Calculated properties

α-Al2O3, Hg_Al, charge 0, spin 1/2, about C1 symmetry, nucleus: O with 3 Al at 1.80 to 1.92 Å and 1 Hg at 2.09 Å, 2.83 Å from the atom with the most spin by r2SCAN on HSE06 geometries -> quadrupole coupling eQVzz/h of ¹⁷O 2.41 MHz, net spin on the atom (in its Voronoi cell) 0.039 electrons
monoclinic HfO2 (#14), Sr_Hf–Si_Hf pair, charge -1, spin 1/2, about C1 symmetry, nucleus: O with 1 O at 2.08 Å and 3 Hf at 2.10 to 2.16 Å, with the most spin by r2SCAN on HSE06 geometries (remark: this charge is never the stable one) -> quadrupole coupling eQVzz/h of ¹⁷O -6.50 MHz, net spin on the atom (in its Voronoi cell) 0.487 electrons
monoclinic ZrO2 (P21/c), Sr on Zr's site next to Ta on Zr's site, charge -2, spin 1/2, about C1 symmetry, nucleus: O with 1 Zr at 1.99 Å, 1 Ta at 2.00 Å and 1 Sr at 2.44 Å, 2.0 Å from the atom with the most spin by PBEsol on HSE06 geometries (remark: the sign means little, as η is near 1) -> quadrupole coupling eQVzz/h of ¹⁷O -1.54 MHz
ordered Hf0.5Zr0.5O2 (#7), N_O–La_Hf pair, polar orthorhombic phase, Hf and Zr in alternate (001) planes, charge +1, spin 1/2, on the O site with 2 Hf and 2 Zr at a mean 2.19 Å, about C1 symmetry, nucleus: O with 1 N at 1.36 Å, 1 Hf at 2.27 Å and 2 Zr at 2.35 to 2.38 Å, 1.36 Å from the atom with the most spin by r2SCAN on HSE06 geometries (remark: this charge is never the stable one) -> quadrupole coupling eQVzz/h of ¹⁷O -11.0 MHz, net spin on the atom (in its Voronoi cell) 0.216 electrons
cubic O3Y2 (#206), Si_Y–N_O pair, charge -1, spin 1/2, on the Y site with 6 O at a mean 2.28 Å, about C1 symmetry, nucleus: O with 4 Y at 2.21 to 2.30 Å, 4.17 Å from the atom with the most spin by r2SCAN on HSE06 geometries (remark: this charge is never the stable one; the sign means little, as η is near 1) -> quadrupole coupling eQVzz/h of ¹⁷O 0.88 MHz
β-Ga2O3 (C2/m), Tc on Ga's site, charge +2, spin 1, on the Ga site with 6 O at a mean 2.00 Å, about C1 symmetry, nucleus: O with 2 Ga at 1.87 to 2.02 Å and 1 Tc at 1.95 Å, 1.95 Å from the atom with the most spin by r2SCAN on HSE06 geometries -> quadrupole coupling eQVzz/h of ¹⁷O 4.55 MHz, net spin on the atom (in its Voronoi cell) 0.143 electrons